| Formula | Method | Ti-C distance (reacting bond in the first reactant) [Å] | Ti-C Mayer bond order (reacting bond in the first reactant) | Hirshfeld charge on the Ti in the first reactant [e] | Al-C distance (reacting bond in the second reactant) [Å] | Al-C Mayer bond order (reacting bond in the second reactant) | Hirshfeld charge on the Al in the second reactant [e] |
|---|---|---|---|---|---|---|---|
| vapor-phase ligand metathesis of Ti(CH₃)Cl₃ with Al(C₂H₅)₃ giving Ti(C₂H₅)Cl₃ and Al(C₂H₅)₂(CH₃) | ωB97X-D3(BJ) | 2.01 | 1.20 | 0.45 | 1.96 | 1.03 | 0.57 |